Simulation summary

A neutral Se vacancy in Bi2Sn2Se5 in P-3m1 (Se-rich) was studied in r²SCAN+rVV10, where its defect formation energy equals 1.90 eV. A neutral vacancy on the Se sublattice in monoclinic BiSe2 in #12 (Se-rich) was studied in r²SCAN+D4, where its defect formation energy equals 0.67 eV. A neutral vacancy on the O sublattice in triclinic V2Mg2O7 in #2 (O-rich) was studied in r2SCAN, where its defect formation energy equals 3.84 eV. A neutral vacancy on the N sublattice in tetragonal TaTi4N4 in #87 (N-rich) was studied in r2SCAN, where its defect formation energy equals 3.62 eV. Within HSE06, a neutral vacancy on the S sublattice in wurtz-stannite HgAg2GeS4 in #31 (S-rich) is found to have a defect formation energy of 1.56 eV. A neutral vacancy on the N sublattice in rhombohedral TiScN2 in #166 (N-rich) was studied in r2SCAN, where its defect formation energy equals 3.82 eV. Within r2SCAN, a neutral Ag vacancy in BaAg2GeS4 in I-42m (Ag-rich) is found to have a defect formation energy of 0.26 eV. A neutral vacancy on the N sublattice in rhombohedral In2MgN2 in #166 (N-rich) was studied in r²SCAN+rVV10, where its defect formation energy equals 1.06 eV. Within r²SCAN+rVV10, a neutral vacancy on the Ag sublattice in monoclinic SnHgAg2Te2Se2 in #5 (Ag-rich) is found to have a defect formation energy of 0.32 eV. Within r2SCAN, a neutral vacancy on the O sublattice in perovskite ScPrO3 (O-rich) is found to have a defect formation energy of 6.82 eV. Within r2SCAN, a neutral vacancy on the Sn sublattice in orthorhombic SnPtSm in #62 (Sn-rich) is found to have a defect formation energy of 2.65 eV. A neutral vacancy on the S sublattice in rhombohedral Cd4TeS3 in #160 (S-rich) was studied in r²SCAN+rVV10, where its defect formation energy equals 2.94 eV. Within r2SCAN, a neutral vacancy on the Cd sublattice in hexagonal CdKAs in #194 (Cd-rich) is found to have a defect formation energy of 1.96 eV. Within r²SCAN+rVV10, a neutral vacancy on the Sc sublattice in NiAs-type ScTe (Sc-rich) is found to have a defect formation energy of 0.47 eV. Within r2SCAN, a neutral vacancy on the N sublattice in cubic GaY3N in #221 (N-rich) is found to have a defect formation energy of 5.11 eV. A neutral vacancy on the Cu sublattice in chalcopyrite CuBS2 (Cu-rich) was studied in r2SCAN, where its defect formation energy equals 0.42 eV. A neutral vacancy on the Co sublattice in tetragonal CoFe8 in #139 (Co-rich) was studied in r2SCAN, where its defect formation energy equals 2.40 eV. Within r2SCAN, a neutral Zn vacancy in MgAg5Zn4 in P4/mmm (Zn-rich) is found to have a defect formation energy of 0.55 eV. A neutral vacancy on the O sublattice in tetragonal Y2O2Te in #139 (O-rich) was studied in r2SCAN, where its defect formation energy equals 6.78 eV. A neutral vacancy on the Ba sublattice in orthorhombic Ba2Sb2O5 in #62 (Ba-rich) was studied in r2SCAN, where its defect formation energy equals 9.19 eV. Within r2SCAN, a neutral vacancy on the N sublattice in monoclinic SnGa2MgN4 in #7 (N-rich) is found to have a defect formation energy of 2.59 eV. Within r2SCAN, a neutral vacancy on the N sublattice in monoclinic Ta3YN6 in #11 (N-rich) is found to have a defect formation energy of 0.24 eV. Within r2SCAN, a neutral vacancy on the Mg sublattice in tetragonal Ir2MgSi in #123 (Mg-rich) is found to have a defect formation energy of 2.52 eV. Within r²SCAN+rVV10, a neutral In vacancy in Y2InSe in R-3m (In-rich) is found to have a defect formation energy of 2.09 eV.